First-principles data

1. alpha-quartz SiO2 (space group P3221), Ge on Si's site next to Sn on Si's site, net spin 0 μB at charge 0 and 1 μB at charge -1: HISS (remark: the same atoms are lower as another defect; such values missed their lab check) vertical optical emission energy, conduction band to defect, charge 0 before capture 0.23 eV, vertical defect-to-conduction-band transition energy, initial charge -1 4.22 eV, vertical transition energy for radiative hole capture, initial charge state -1 4.75 eV, vertical photoionization energy for hole emission from charge state 0 8.74 eV
2. wurtzite GaN (space group P63mc), Fe on Ga's site next to Zn on Ga's site, net spin 4 μB at charge 0 and 5 μB at charge -1, in a metastable form at charge 0: DD-r2SCAN (remark: such values missed their lab check) vertical optical emission energy, conduction band to defect, charge 0 before capture 2.42 eV, vertical defect-to-conduction-band transition energy, initial charge -1 3.22 eV, vertical transition energy for radiative hole capture, initial charge state -1 0.47 eV, vertical photoionization energy for hole emission from charge state 0 1.27 eV
3. ordered Hf₀.₅Zr₀.₅O₂ (space group Pc), v_{O}–Y_{Zr} complex, on the O site with 1 Hf + 2 Zr neighbours at a mean 2.11 Å, net spin 0 μB at charge +1 and 1 μB at charge 0: HISS (remark: such values missed their lab check) vertical optical emission energy, conduction band to defect, charge +1 before capture 0.70 eV, vertical defect-to-conduction-band transition energy, initial charge 0 3.23 eV
4. hexagonal lanthanum oxide (space group P3̄m1), Sb_{La}, net spin 0 μB at charge 0 and 1 μB at charge -1: HISS (remark: one charge is never the lowest (negative U); the host also self-traps holes; such values missed their lab check) vertical transition energy for radiative hole capture, initial charge state -1 3.02 eV
5. m-zirconia, Bi_{Zr}, net spin 1 μB at charge 0 and 0 μB at charge -1: HISS (remark: one charge is never the lowest (negative U); such values missed their lab check) vertical optical emission energy, conduction band to defect, charge 0 before capture 2.74 eV, vertical defect-to-conduction-band transition energy, initial charge -1 4.79 eV